Calculated properties

Task: estimate the rev-vdW-DF2 result for an ordered monolayer of the thiol C11H24OS (R-SH → RS* + ½ H2, R = 11-hydroxyundecyl) on clean tungsten (110) surface (4.72 molecules per nm², 1 per cell) (remark: this kind of calculation missed its lab check).
Answer: height of the monolayer's topmost atom above that of the uncoated surface, excluding hydrogen atoms 14.4 Å